an O vacancy with added 2 F near the interface of monoclinic HfO2(001) on amorphous SiO2, 0.2 Å into the monoclinic HfO2 from interface 1 by TASK (remark: one site in one model; a metastable level in HSE06; includes a wider rearrangement of the stack; the same calculation in HSE06 missed its lab check) => height of the 0/-1 charge-state transition level above the valence band maximum of monoclinic HfO2 5.29 eV, height of the -1/-2 charge-state transition level above the valence band maximum of monoclinic HfO2 5.10 eV